Simulation summary

r2SCAN+SOC gives Au substituting for Al in TiCu2Al (Fm-3m) (1 in 8) (remark: doubtful: it includes the strain energy of another functional's geometry) a substitution energy E<sub>sub</sub> of 0.3 eV.
BEEF-vdW predicts that Co on the Ni site in MgTiNi<sub>4</sub> (F-43m) (1/16 substitution) has a substitution energy E<sub>sub</sub> of 0.3 eV.
DFT-HSE06 gives P on the S site (next to 5 Cd and 1 Sn) in Cd<sub>3</sub>SnS<sub>4</sub> (P4/mmm) (1/16 substitution) (remark: doubtful) a substitution energy E<sub>sub</sub> of 1.4 eV.
PET-OMAD-S+D3(BJ) (machine-learned potential) predicts that Bi on the Se site (site 4 of 5) in In<sub>2</sub>Se<sub>5</sub> (P1) (1/20 substitution) has a substitution energy E<sub>sub</sub> of 0.4 eV.
DFT-PBEsol predicts that S on the P site (site 1 of 3) in ordered Ga<sub>0.4</sub>Al<sub>0.6</sub>P (I-4m2) (1/25 substitution) (remark: doubtful) has a substitution energy E<sub>sub</sub> of 0.1 eV.
r2SCAN+SOC gives Ag substituting for Bi in Pt5GaBi (P4/mmm) (1 in 4) (remark: doubtful: it includes the strain energy of another functional's geometry) a substitution energy E<sub>sub</sub> of 0.6 eV.
DFT-PBEsol gives Zn on the Cu site in Hf<sub>2</sub>CuAs<sub>4</sub> (P-4m2) (1/4 substitution) (remark: doubtful) a substitution energy E<sub>sub</sub> of 0.4 eV.
optB88-vdW predicts that Hf on the Nb site (14-fold site) in Nb<sub>4</sub>W<sub>2</sub>Mo<sub>3</sub> (P-3m1) (1/16 substitution) (remark: doubtful: it includes the strain energy of another functional's geometry) has a substitution energy E<sub>sub</sub> of 0.1 eV.
DFT-HSE06 predicts that Au on the Rh site (4-fold site) in La<sub>2</sub>Rh<sub>3</sub>PtP<sub>4</sub> (C222) (1/9 substitution) (remark: doubtful: it includes the strain energy of another functional's geometry) has a substitution energy E<sub>sub</sub> of 0.9 eV.
DFT (LDA) predicts that S on the P site in chalcopyrite cadmium germanium phosphide (I-42d) (1/16 substitution) (remark: doubtful: it includes the strain energy of another functional's geometry) has a substitution energy E<sub>sub</sub> of 0.0 eV.
DFT-HSE06 gives Ga on the Al site (site 6 of 6) in ordered AlP<sub>0.875</sub>As<sub>0.125</sub> (Amm2) (1/16 substitution) (remark: doubtful: it includes the strain energy of another functional's geometry) a substitution energy E<sub>sub</sub> of 0.5 eV.
DFT-PBEsol predicts that Sn on the Ga site in Pt<sub>2</sub>Ga<sub>2</sub>Al (P-3m1) (1/18 substitution) has a substitution energy E<sub>sub</sub> of 0.6 eV.